First-principles data

Task: estimate the HSE06 result for W2O2Cl3F3 in Pm (remark: doubtful: it includes the strain energy of another functional's geometry).
Answer: energy of mixing from WOF3 and WOCl3 in the Cmcm structure -70.94 meV/atom

Q: What does r2SCAN give for Zr3TiO in Pm-3m?
A: The density is 6.248 g/cm³, the mean distance to the nearest neighbour is 2.424 Å, the lattice constant a is 4.477 Å and the mean distance from the O site to its 6 nearest neighbours is 2.238 Å.

Q: What does PBEsol give for Cu<sub>2</sub>ZnGeTeS<sub>3</sub> in Cm?
A: The volume is 20.0 Å³/atom.

Q: What does SevenNet-l3i5 (machine-learned potential) give for Ga<sub>2</sub>O<sub>3</sub> (gallia) in Pbcn?
A: The formation energy is -1.76 eV/atom.
In experiments on Ga2O3 (C2/m), the formation enthalpy is -1080 kJ/mol, or -2.24 eV/atom (298 K).

Q: What does SevenNet-l3i5 (machine-learned potential) give for FeCo<sub>2</sub>In<sub>2</sub>Ga<sub>2</sub> in Fmmm?
A: The transverse speed of sound in a polycrystal is 2.276 km/s and the elastic Debye temperature is 304.8 K.

Task: estimate the HSE06 result for AgCuSb in F-43m (-1.5% biaxial strain in the (001) plane).
Answer: density of states within about 0.2 eV of the Fermi level 0.294 states/eV per atom, mean Fermi velocity 11.40 10⁵ m/s, energy relative to the unstrained cell 1.615 meV/atom and mean in-plane stress, positive in tension -1.045 GPa

Task: estimate the r2SCAN result for Ga4AlInAs2Sb4 in C2.
Answer: volume 27.8 Å³/atom

Q: What does r2SCAN give for BaSrAg2S2Se in Cm?
A: The mean distance from Ba to its 9 nearest neighbours is 3.331 Å and the mean distance from Sr to its 9 nearest neighbours is 3.247 Å.

Q: What does SG4 give for Ta3W2Mo in P4/mmm (remark: without LO-TO splitting)?
A: The highest zone-center phonon frequency is 230 cm-1.

Task: estimate the LDA+U result for LiBiTi2O6 in P4mm (remark: doubtful: it relaxed to a cell whose proportions differ from the given one's by over 8%).
Answer: volume 11.8 Å³/atom

Q: What does v2-sregTM give for Ca<sub>2</sub>MgS<sub>3</sub> in Immm?
A: The hole mass (harmonic mean over directions) is 0.535 m_e.

Q: What does r2SCAN+SOC give for RhCu<sub>7</sub> in P4/mmm?
A: The density of states within about 0.2 eV of the Fermi level is 0.419 states/eV per atom.

Task: estimate the MS2 result for HfPtAu<sub>2</sub> in P4/mmm.
Answer: density of states within about 0.2 eV of the Fermi level 0.958 states/eV per atom and mean Fermi velocity 3.063 10⁵ m/s

Task: estimate the r2SCAN result for HfMnAu<sub>4</sub> in P4/mmm (remark: without LO-TO splitting).
Answer: highest zone-center phonon frequency 174 cm-1

Q: What does PBEsol give for Ti<sub>2</sub>MoSi<sub>6</sub> in C222?
A: The density of states within about 0.2 eV of the Fermi level is 0.288 states/eV per atom.

Task: estimate the HLE17 result for FeGeO<sub>3</sub> (iron metagermanate) in Pmma.
Answer: net magnetic moment 0.80 μB/atom

Q: What does HSE06 give for CuAlTe<sub>2</sub> (copper aluminium ditelluride) in R3m?
A: The volume is 27.8 Å³/atom.

Task: estimate the HSE06 result for InCu in P6<sub>3</sub>/mmc (at 5 GPa).
Answer: volume 18.1 Å³/atom

Q: What does r2SCAN give for CoNi2Cu in P4/mmm (remark: without LO-TO splitting)?
A: The highest zone-center phonon frequency is 294 cm-1.

Q: What does HSE06 give for GeO<sub>2</sub> (germanium oxide) in Pna2<sub>1</sub>?
A: The computed band gap is 5.67 eV.
Measurements on GeO2 (rutile, P42/mnm) find a band gap of 4.68 eV.

Task: estimate the GAM result for CaMgTl2Cl6 in R-3.
Answer: formation energy -1.67 eV/atom

Q: What does r2SCAN give for CuGaSn in F-43m?
A: The elastic constant C44 is 26.00 GPa, the Poisson's ratio (Hill average) is 0.355, the longitudinal speed of sound in a polycrystal is 3.905 km/s, the transverse speed of sound in a polycrystal is 1.851 km/s and the elastic Debye temperature is 232.6 K.

Q: What does PBEsol give for MgCN2 in R-3m?
A: The volume is 10.8 Å³/atom.

Task: estimate the r2SCAN result for MnCo<sub>3</sub> in R-3m (remark: without LO-TO splitting).
Answer: highest zone-center phonon frequency 297 cm-1